Calculated properties

When the reaction Ru(EtCp)2 → C14H17Ru* + H* (by C-H scission; Ru(EtCp)2 = bis(ethylcyclopentadienyl)ruthenium) at a full inhibitor layer of hexafluoroacetylacetone (enol) (bound by Hhfac → C5HO2F6* + ½ H2; 2.7 per nm²), less one molecule per cell, on clean (111) facet of Cu (A = 1.48 nm² per cell) is calculated with r2SCAN+rVV10 (remark: an unconfirmed saddle; the inhibitors move aside, over an unknown barrier), the interatomic distance between the reacting carbon and hydrogen atoms at the transition state is 1.71 Å, the interatomic distance between the reacting hydrogen and copper atoms at the transition state is 1.59 Å and the interatomic distance between the reacting carbon and copper atoms at the transition state is 2.42 Å. When the reaction Mo(cht)(CO)3 → C10H7MoO3* + H* (by C-H scission; Mo(cht)(CO)3 = tricarbonyl(cycloheptatriene)molybdenum) at a full inhibitor layer of 3-hexyne (bound by hexyne → C6H9* + ½ H2; 3.4 per nm²) on clean (110) facet of W (A = 1.48 nm² per cell) is calculated with r2SCAN+rVV10, the interatomic distance between the reacting carbon and hydrogen atoms at the transition state is 1.48 Å, the interatomic distance between the reacting hydrogen and tungsten atoms at the transition state is 2.29 Å and the interatomic distance between the reacting carbon and tungsten atoms at the transition state is 2.28 Å. We ran r2SCAN+rVV10 on the reaction MoO2(acac)2 → C10H13MoO6* + H* (by C-H scission; MoO2(acac)2 = bis(acetylacetonato)dioxomolybdenum) at a full inhibitor layer of acetylacetone (enol) (bound by Hacac → C5H7O2* + ½ H2; 3.3 per nm²), less one molecule per cell, on bare Mo(110) (1.54 nm² cell) (remark: the inhibitors move aside, over an unknown barrier) and found that its interatomic distance between the reacting carbon and hydrogen atoms at the transition state is 1.54 Å, its interatomic distance between the reacting hydrogen and molybdenum atoms at the transition state is 2.05 Å and its interatomic distance between the reacting carbon and molybdenum atoms at the transition state is 3.50 Å. We ran r2SCAN+rVV10 on the reaction Hf(NMe2)4 → C8H23HfN4* + H* (by C-H scission; Hf(NMe2)4 = tetrakis(dimethylamido)hafnium) at a full inhibitor layer of benzaldehyde (bound by benzaldehyde → C7H5O* + ½ H2; 2.5 per nm²) on bare Ru(0001) (1.57 nm² cell) (remark: the inhibitors move aside, over an unknown barrier) and found that its interatomic distance between the reacting carbon and hydrogen atoms at the transition state is 1.53 Å, its interatomic distance between the reacting hydrogen and ruthenium atoms at the transition state is 1.78 Å and its interatomic distance between the reacting carbon and ruthenium atoms at the transition state is 3.22 Å.